First-principles data

| Crystal | Symmetry | Functional | Average volume per atom [Å³/atom] |
|---|---|---|---|
| SrZn | Cmcm | DFT-r2SCAN | 31.3 |